DFT results

Formula; Case; Theory; Remark; Result
Ir(111)/Si-terminated 3C-SiC(111) coincidence interface containing W; 0.77 nm² of interface per solute atom, surface cell ratio 4:3, relative rotation 30°, residual SiC strain 1.9% / 1.9%; r2SCAN; "not checked against measurements; an idealized interface, with no sites tried inside the SiC; the conductor would break within itself first; includes a transfer of charge that parted faces wouldn't have"; free-surface segregation energy of a solute from a substitutional site in bulk Ir to the SiC fracture surface (negative if bound) 3.72 eV
Ti at the fcc Ir Σ9 (114)[1-10] symmetric tilt GB; solute concentration at the boundary of 1 atom/1.25 nm²; r2SCAN; "not checked against measurements; the parted cell's thin grains changed as it relaxed"; surface binding energy of the solute relative to a substitutional site in bulk Ir, negative for binding, for the site inherited from the cleaved boundary 0.08 eV
interfacial Ru in the Ir(111)/Si3N4(0001) coincidence interface (beta polymorph of Si3N4); 1.60 nm² of interface per solute atom, surface cell ratio 25:3, relative rotation 30°, residual Si3N4 strain 3.2% / 3.2%; r2SCAN; "not checked against measurements; an idealized interface, with no sites tried inside the Si3N4; the fracture surfaces are metastable; includes a transfer of charge that parted faces wouldn't have"; free-surface segregation energy of a solute from a substitutional site in bulk Ir to the Si3N4 fracture surface (negative if bound) 1.73 eV
Si at the coincidence interface of Ir(111) with bcc Ta(110); one solute atom per 0.77 nm², matched at 6:5 surface cells, rotated by 19.5°, Ta strained by 0.8% and -1.3%; r2SCAN; "not checked against measurements; an idealized interface, with no sites tried inside the Ta; the conductor would break within itself first"; fracture-surface segregation energy of a solute in Ir, from a bulk substitutional site to the Ir fracture surface, negative if bound -0.93 eV